First-principles data

## Ti₆ZnSn [P6̄m2, no. 187]
r²SCAN results
electronic density of states at the Fermi level N(E_F): 0.44 per eV per atom

## C6H20CoN2O12 [P-1]
r2SCAN+U+rVV10 results
300 K effective density of valence-band states N_V: 2.1e+21 cm⁻³
energy separation to the next valence band of the same spin: 0.09 eV
ΔE to VB top of opposite spin: 0.01 eV

## BaCoGa₃ [Pm3̄m, no. 221]
r²SCAN results
remark: metallic, and in good metals electrons carry most of the heat
Pugh ratio (K/G): 1.45
longitudinal wave speed c_L: 4.53 km s⁻¹
transverse sound velocity: 2.71 km s⁻¹
average sound speed v_avg: 3.00 km s⁻¹
Debye temperature θ_D: 327 K
minimum phonon thermal conductivity: 0.74 W/(m·K)

## RbYF₄ [Cmcm, no. 63]
r²SCAN results
principal component of the electric field gradient at the rubidium site: 4.28 ×10²¹ V/m²
asymmetry parameter of the electric field gradient at Rb: 0.30
Rb quadrupolar coupling magnitude: 13.8 MHz
highest zero-field quadrupole resonance frequency of the Rb nuclei: 7.01 MHz
principal component of the electric field gradient at the yttrium site: -8.12 ×10²¹ V/m²
asymmetry parameter of the electric field gradient at Y: 0.12

## RbCr₅S₈ [C2/m, no. 12]
r2SCAN shifted to the HSE06 gap results
long-wavelength refractive index: 2.84
ε_∞: 8.07
refractive index at a wavelength of 589 nm: 3.34
long-wavelength birefringence: 0.143
birefringence Δn at 589 nm: 0.148
direct absorption onset at α = 1 μm⁻¹: 2.20 eV

## MgP3O9 [Cc]
r²SCAN results
conduction-band effective mass: 16.00 m_e

## Tl3Ce2YS6 [C2/m]
r2SCAN+rVV10 results
conduction-band effective mass: 7.40 m_e

## FeP₃O₁₁ [C2/c, no. 15]
r2SCAN+U results
C46: -0.5 GPa